First-principles data

## Ti5CrRh4 (space group P4/mmm, #123)
r2SCAN results
average net Bader charge per Ti atom: 1.34 e
average net Bader charge per Cr atom: -0.84 e
average net Bader charge per Rh atom: -1.47 e

## CuFe2S4 (space group R3m, #160)
r2SCAN results
average net Bader charge per Cu atom: 0.59 e
average net Bader charge per Fe atom: 1.03 e
average net Bader charge per S atom: -0.67 e

## Pt2AlO6 (space group Pnnm)
r2SCAN results
average net Bader charge per Pt atom: 1.75 e
average net Bader charge per Al atom: 2.59 e
average net Bader charge per O atom: -1.02 e

## C8H8N2O2 (space group P-1)
r²SCAN+rVV10 results
average net Bader charge per C atom: 0.07 e
average net Bader charge per H atom: 0.07 e
average net Bader charge per O atom: -0.53 e
average net Bader charge per N atom: -0.04 e